MgZn4O5 in R3m, at 5 GPa; r²SCAN; hole mass (harmonic mean over directions): 0.728 m_e
CdSe2O5 in C2/c; LDA; hole mass (harmonic mean over directions): 1.686 m_e
rutile (titanium dioxide), under +3% shear between [001] and [100]; r²SCAN; hole mass (harmonic mean over directions): 2.636 m_e; energy relative to the unstrained cell: 3.777 meV/atom; shear stress: 3.853 GPa; vs lab value: unstrained TiO2 (anatase, I41/amd): hole mass 0.8 m_e
In1 N4 Sc3 in Cmmm, biaxial ε∥ = +1.2%, (001) plane; GLLB-SC; hole mass (harmonic mean over directions): 0.509 m_e
Al1 N2 Sc1 in P3m1, keeping the InAlN2 lattice; PBEsol; hole mass (harmonic mean over directions): 2.739 m_e
As4 S3 Se3, isolated sheet; r²SCAN (remark: doubtful); hole mass (harmonic mean over directions): 1.042 m_e
Bi1 Li2 S4 Sc1 in C2/m; PBEsol; hole mass (harmonic mean over directions): 0.656 m_e
Ba2 O6 Ti1 Zr1 in P4/mmm, -1% axial strain in the [100] direction; PBEsol (remark: doubtful); hole mass (harmonic mean over directions): 1.247 m_e
hafnium trisulfide in P2_1/m, biaxial ε∥ = +4.5%, (001) plane; LDA; hole mass (harmonic mean over directions): 0.935 m_e; energy relative to the unstrained cell: 35.03 meV/atom; mean in-plane stress, positive in tension: 6.271 GPa
Mg1 O2 Zn1 in Cm, biaxial ε∥ = -3%, (001) plane; PBE+D3(BJ) (remark: doubtful); hole mass (harmonic mean over directions): 0.879 m_e
laffittite (AgHgAsS3), -4.5% equibiaxial strain in (001), other strain components zero; PBEsol (remark: doubtful); hole mass (harmonic mean over directions): 0.572 m_e
Al2 In1 N4 Sc1 in P3m1; PBE; hole mass (harmonic mean over directions): 0.812 m_e